DFT results

TiGe2(111) (Fddd)/NaInS2(10-14) (R-3m)
functional: r2SCAN+rVV10
shortest distance across: 2.32 Å
interface dipole: 0.28 eV

ScSe(100) (Fm-3m)/ThOS(001) (P4/nmm)
functional: r2SCAN+rVV10
shortest distance across: 2.54 Å
interface dipole: -1.65 eV

NbGe2(10-10) (P6_222)/InP(110) (F-43m)
functional: r2SCAN+rVV10
shortest distance across: 2.37 Å
interface dipole: -0.85 eV

TiSi2(010) (Cmcm)/BP(110) (F-43m)
functional: r2SCAN+rVV10
shortest distance across: 2.14 Å
interface dipole: -1.41 eV